First-principles data

Within transition-state theory on r²SCAN+rVV10, one triplet O2 molecule in a-MgAl<sub>2</sub>O<sub>4</sub> (bottleneck of one cell, d(center–nearest atom) = 1.05 Å in the unperturbed host, guest–host d<sub>min</sub> = 2.02 Å for O···Al) (remark: not checked against measurements; a learned potential made the glass; bonds of the glass change; the search can miss sites where the gas takes an electron or reacts; for the intact gas, which may also react with the glass; what the saddle joins is unconfirmed; the gas is partly an ion, which semilocal DFT favours; some of the gas's spin passes to the glass; another electronic state may be lower; a lower path may be missing; the top is approximate, as no saddle converged; uncertain by an order of magnitude or more; a real film may be far more permeable) is found to have a log10 permeability coefficient (mol m⁻¹ s⁻¹ Pa⁻¹) for that cell at 25 °C, dilute gas of -74.4, a log10 permeability coefficient (mol m⁻¹ s⁻¹ Pa⁻¹) for that cell at 200 °C, dilute gas of -52.8 and a log10 permeability coefficient (mol m⁻¹ s⁻¹ Pa⁻¹) for that cell at 400 °C, dilute gas of -41.8.
One H2 molecule in a-GeSe<sub>2</sub> (at one cell's bottleneck, in a ring of 11 Ge and 11 Se atoms, centred 2.54 Å from the nearest atom of the undisturbed glass, closest contact H to Se 2.60 Å) was studied in transition-state theory on r²SCAN+rVV10 (remark: not checked against measurements; a learned potential made the glass; uncertain by an order of magnitude or more; a real film may be far more permeable), where its log10 permeability coefficient (mol m⁻¹ s⁻¹ Pa⁻¹) for that cell at 25 °C, dilute gas equals -17.9, its log10 permeability coefficient (mol m⁻¹ s⁻¹ Pa⁻¹) for that cell at 200 °C, dilute gas equals -16.1 and its log10 permeability coefficient (mol m⁻¹ s⁻¹ Pa⁻¹) for that cell at 400 °C, dilute gas equals -15.1.
Within transition-state theory on r²SCAN on r²SCAN+rVV10 geometries, one N2 molecule in a-GeSe (remark: not checked against measurements; a learned potential made the glass; uncertain by an order of magnitude or more; a real film may be far more permeable; in some cells a lower path may be missing, or the top is approximate, as no saddle converged, or the barrier is only a lower bound for its path) is found to have a log10 of the permeability coefficient in mol/(m·s·Pa) at infinite dilution and 25 °C, median over 5 simulation cells of -45.2, a log10 of the permeability coefficient in mol/(m·s·Pa) at infinite dilution and 200 °C, median over 5 simulation cells of -34.0 and a log10 of the permeability coefficient in mol/(m·s·Pa) at infinite dilution and 400 °C, median over 5 simulation cells of -28.3.
Within transition-state theory on r²SCAN+rVV10, one NO molecule in amorphous SiBCN with 8% H (modelled as Si28B24N54C8H10) (at one cell's bottleneck, centred 1.73 Å from the nearest atom of the undisturbed glass, closest contact O to H 2.03 Å) (remark: not checked against measurements; the glass is a bond-switching model; the search can miss sites where the gas takes an electron or reacts; for the intact gas, which may also react with the glass; what the saddle joins is unconfirmed; the barrier is only a lower bound for its path; the top is approximate, as no saddle converged; uncertain by an order of magnitude or more; a real film may be far more permeable) is found to have a log10 permeability coefficient (mol m⁻¹ s⁻¹ Pa⁻¹) for that cell at 200 °C, dilute gas of -17.0 and a log10 permeability coefficient (mol m⁻¹ s⁻¹ Pa⁻¹) for that cell at 400 °C, dilute gas of -16.5.
Within transition-state theory on rev-vdW-DF2 on r²SCAN+rVV10 geometries, one Ar atom in a-SiOₓ (x = 1.5, Si<sub>44</sub>O<sub>66</sub> model) (remark: not checked against measurements; the glass is a bond-switching model; uncertain by an order of magnitude or more; a real film may be far more permeable; in some cells the top is approximate, as no saddle converged) is found to have a log10 of the permeability coefficient in mol/(m·s·Pa) at infinite dilution and 25 °C, median over 5 simulation cells of -36.8, a log10 of the permeability coefficient in mol/(m·s·Pa) at infinite dilution and 200 °C, median over 5 simulation cells of -28.5, a log10 of the permeability coefficient in mol/(m·s·Pa) at infinite dilution and 400 °C, median over 5 simulation cells of -24.2 and a log10 of the permeability coefficient in mol/(m·s·Pa) at infinite dilution and 900 °C, median over 5 simulation cells of -19.9.
Within transition-state theory on r²SCAN+rVV10, one Kr atom in a-Zr<sub>2</sub>Al<sub>2</sub>O<sub>7</sub> (bottleneck of one cell, d(center–nearest atom) = 0.89 Å in the unperturbed host, guest–host d<sub>min</sub> = 2.59 Å for Kr···O) (remark: not checked against measurements; a learned potential made the glass; bonds of the glass change; the gas only turns or shifts at the saddle; a lower path may be missing; uncertain by an order of magnitude or more; a real film may be far more permeable) is found to have a log10 permeability coefficient (mol m⁻¹ s⁻¹ Pa⁻¹) for that cell at 25 °C, dilute gas of -121.1, a log10 permeability coefficient (mol m⁻¹ s⁻¹ Pa⁻¹) for that cell at 200 °C, dilute gas of -81.7 and a log10 permeability coefficient (mol m⁻¹ s⁻¹ Pa⁻¹) for that cell at 400 °C, dilute gas of -61.8.
One Cl2 molecule in Si<sub>22</sub>C<sub>22</sub>O<sub>33</sub>H<sub>66</sub> supercell representing low-k OSG (SiCOH) with one terminal methyl per Si was studied in transition-state theory on r²SCAN+rVV10 (remark: not checked against measurements; the glass is a bond-switching model; for the intact gas, which may also react with the glass; uncertain by an order of magnitude or more; a real film may be far more permeable; in some cells what the saddle joins is unconfirmed, or the barrier is only a lower bound for its path, or a lower path may be missing, or one of the path's saddles is unconfirmed, so the barrier may be too low, or the top is approximate, as no saddle converged), where its log10 of the permeability coefficient in mol/(m·s·Pa) at infinite dilution and 25 °C, median over 5 simulation cells equals -22.4, its log10 of the permeability coefficient in mol/(m·s·Pa) at infinite dilution and 200 °C, median over 5 simulation cells equals -19.8 and its log10 of the permeability coefficient in mol/(m·s·Pa) at infinite dilution and 400 °C, median over 5 simulation cells equals -18.5.